Crystal & Space group & Case & Theory & Remark & DOS near E_F (about ±0.4 eV) [states/eV per atom] \\
\hline
Al10MoNb & P312 & neutral Nb antisite on the Al site (site 1 of 5), calculated in a cell of 36 atoms & DFT-PBEsol & - & 0.335 \\
NbTi3C2 & Imm2 & Ti-site Ta (site 2 of 3), doped with 8.33% tantalum & DFT-PBE & - & 0.650 \\
Sn6CoAu5 & P-3m1 & neutral Co self-interstitial, calculated in a cell of 36 atoms & DFT-r2SCAN & - & 0.450 \\
Zr2CuSb3 & P-4m2 & Sb-site Si (5-fold site), doped with 8.33% silicon & DFT (LDA) & - & 0.559 \\
Pt2GeSi & P21/m & As substituting for Ge, 12.5% As & DFT-PBE & - & 0.304 \\
W4TaY & F-43m & neutral Ta antisite on the W site, calculated in a cell of 24 atoms & DFT-PBE & - & 0.509 \\
Ta3NbSe8 & P-6m2 & neutral Nb-on-Ta antisite (site 1 of 2), 36-atom cell & DFT (LDA) & - & 0.558 \\
WN & P63/mmc & neutral W vacancy (site 2 of 2), 32-atom cell & DFT-r2SCAN & - & 0.296 \\
tantalum disulfide & - & S-site As in a sheet, in-plane biaxial strain ε = +1%, substitution fraction 1/24 & WC & doubtful & 0.608 \\
Ag2CuSn & Pmm2 & Ga substituting for Sn (site 1 of 2), 25% Ga & DFT-PBE & - & 0.271 \\
AuPd & R-3m & Au-site Ag, 25% Ag doping, in-plane biaxial strain of +0.8%, (0001) orientation (pseudocubic {111}) & AM05 & doubtful & 0.600 \\
Pt2SSe3 & P3m1 & Se-site I (site 3 of 3), doped with 8.33% iodine & PBE+rVV10L & - & 0.303 \\
Mo3WTe8 & Pm & - & DFT (LDA) & - & 0.356 \\
TiHfSe2Te2 & P3m1 & neutral Ti antisite on the Hf site, calculated in a cell of 24 atoms & DFT (LDA) & doubtful & 0.339 \\
Zr2Ga & I4/mcm & neutral Zr vacancy, 24-atom cell & optB88-vdW & - & 1.066 \\
PtPdSi2 & Pmn21 & neutral Si-on-Pt antisite, under +1.6% of biaxial strain in the (001) plane (on the ordered crystal's own axes), 32-atom cell & DFT (LDA) & - & 0.290 \\